Simulation summary

- HfTaC2 (space group R-3m): DFT-PBE lattice constant a 3.216 Å, lattice constant c 15.83 Å
- SnPtSe4 (space group P2/m): rVV10 (remark: doubtful) density of states within about 0.2 eV of the Fermi level 0.079 states/eV per atom
- MoPt2-type VNi2 (0 0 1) surface, t_film = 11.4 Å: DFT-PBEsol density of states within about 0.2 eV of the Fermi level 1.254 states/eV per atom
- Cd2SeTe (space group P3m1), (11-20) surface, 9.1 Å film: PBE+D3 calculated band gap 1.5 eV
- CSi5 (space group C2/m): GFN1-xTB (tight binding) volume 18 Å³ per atom
- CuSb2AlTe5 (space group P3m1), neutral vacancy on the Sb sublattice (V(Sb)) (site 1 of 2), relative to the pure elements, supercell of 36 atoms: PBE+D3(BJ) defect formation energy 0.7 eV
- bismuth(III) chloride, two-dimensional crystal: HSE06@PBE calculated band gap 4.3 eV
- Pt3PdBi3Sb5 (space group P1): DFT-PBE density 10.84 g/cm³, mean distance to the nearest neighbour 2.732 Å, lattice constant a 6.656 Å, lattice constant b 6.658 Å, lattice constant c 6.664 Å, mean distance from Bi to its 4 nearest neighbours 2.855 Å
- LaPd5 (space group P6/mmm): r2SCAN+SOC density of states within about 0.4 eV of the Fermi level 0.668 states/eV per atom
- GaAlN2 (space group Cm), (010) surface, 7.9 Å film: PBE0@PBE calculated band gap 4.1 eV
- Hf2Ni2Al (1 0 0) surface (space group P4/mbm), t_film = 7.0 Å: DFT (LDA) work function 3.6 eV
- Nb2CAs MAX phase: DFT (r2SCAN) lattice constant a 3.344 Å, lattice constant c 11.87 Å [experiment: a = 3.31, c = 11.9 Å (MAX phase)]
- Fe6Co5Ni (0 1 0) surface (space group Cmmm), t_film = 5.9 Å: DFT (r2SCAN) net moment 2.3 μB per atom
- CaMg2, (10-10)-oriented film, about 11 Å thick, with barium in place of the outermost calcium: DFT-PBEsol density of states within about 0.2 eV of the Fermi level 0.903 states/eV per atom
- Cu2GaInO4 (space group P-3m1): RPBE calculated widest gap near the Fermi level 0.522 eV, calculated gap between filled and empty levels 0.522 eV
- HfTiSe2Te2 (space group P3m1), substitutional P impurity at the Te site (P(Te)) (next to 3 Ti), 1/8 substitution: r2SCAN+rVV10 density of states within about 0.4 eV of the Fermi level 0.250 states/eV per atom